Simulation summary

## Si(100)-(2×1), with one H on each dimer atom, one impact of a neutral 50 eV Ar atom, incident at 75° from the normal, on a line that passes 1.61 Å from H 1.4 Å above the top and 0.75 Å from H 1.4 Å above the top, slab at 0 K, at the moment of the greatest force on the projectile
RPBE on r2SCAN geometries results
remark: not checked against measurements; one trajectory, not a mean
potential energy (relative to the slab at rest and the projectile far away): 8.83 eV

## free-standing single-layer hexagonal BN, one impact of a neutral 5 eV Cl atom, incident along the normal, on a line that passes 0.71 Å from B at the top and 0.73 Å from N at the top, slab at 0 K, at the moment of the greatest force on the projectile
DFT (r2SCAN) results
remark: not checked against measurements; one trajectory, not a mean
potential energy (relative to the slab at rest and the projectile far away): 2.70 eV